Q: What does r²SCAN-L give for a gallium dopant on an aluminum site (Ga$_{Al}$) in silver zinc aluminum selenide AgZn$_{2}$AlSe$_{4}$ (space group I$\bar{4}$2m) (substituted fraction x = 1/5) (remark: doubtful: it includes the strain energy of another functional's geometry)?
A: The substitution energy is 0.79 eV.

Task: estimate the DFT-HSE06 result for an iron dopant on a ruthenium site (Fe$_{Ru}$) (4-fold site) in intermetallic Y$_{3}$Ru$_{3}$Ga$_{8}$ (space group C2/m) (substituted fraction x = 1/6).
Answer: substitution energy 0.58 eV